Crystal & System & Theory & Average bond length between Ge in the outermost atomic layer and its host neighbors [angstrom] & d_mean of the Ge–host bonds, Ge in the 2nd atomic layer [angstrom] & Average germanium–host bond length (germanium in the third atomic layer) [angstrom] & Mean Ge–host nearest-neighbor distance in the fourth atomic layer [angstrom] & Mean Ge-host bond distance (Ge in the 6th atomic layer) [angstrom] \\
\hline
bare GaAs(110) surface & neutral Ge atom on Ga's site, 1.35 nm² supercell & r2SCAN+rVV10 & 2.46 & 2.46 & 2.48 & 2.46 & 2.52 \\